DFT results

PET-MAD-S 1.6 (machine-learned potential) run on CdPbS2 (space group P4/mmm), P = 6 GPa finished: lowest optical phonon at the zone centre (negative if imaginary) = 43.73 cm⁻¹
PBE run on RuNiGe2 (space group P4/mmm), +1.5% biaxial strain in the (001) plane finished: lowest optical phonon at the zone centre (negative if imaginary) = 93.25 cm⁻¹
PBEsol run on LiCaMg2 (space group P4/mmm), biaxially strained by +2.4% in the (001) plane finished: lowest optical phonon at the zone centre (negative if imaginary) = 157.3 cm⁻¹
r2SCAN run on GaAlNSb (space group P3m1) (remark: doubtful: differences from other cells or methods may come from unequal k-meshes, smearings or other settings) finished: lowest optical phonon at the zone centre (negative if imaginary) = 66.02 cm⁻¹
rev-vdW-DF2 run on Ge3Si (space group P-4m2), under uniaxial strain of +1% in the [001] direction finished: lowest optical phonon at the zone centre (negative if imaginary) = 82.93 cm⁻¹
MACE-MPA-0 (machine-learned potential) run on HfZrSiGe (space group Pm) finished: lowest optical phonon at the zone centre (negative if imaginary) = 94.08 cm⁻¹
PBE run on Mg4Al6O12S (space group I-43m) finished: lowest optical phonon at the zone centre (negative if imaginary) = 153.3 cm⁻¹, mean electronic relative permittivity = 2.770, long-wavelength refractive index (mean over directions) = 1.664, birefringence (extraordinary less ordinary index) = 0.000
PET-OMat-S (machine-learned potential) run on IrCo2NiGe4 (space group P4/mmm) finished: lowest optical phonon at the zone centre (negative if imaginary) = 28.66 cm⁻¹